Computed values

compound, symmetry, functional, result
"R-3m Bi(0001) on Fm-3m CdO(100), fit 2", -, r2SCAN+rVV10, shortest distance across 2.71 Å; interface dipole -0.269 eV
cubic Pt(111)/cubic CsBr(110) junction, -, r2SCAN+rVV10, shortest distance across 2.63 Å; interface dipole 2.21 eV
Pb on CdSe(10-10), -, r2SCAN, interface energy 0.167 J/m²
ZrTa3W4, "Im-3m, cubic", r2SCAN, bulk modulus 234 GPa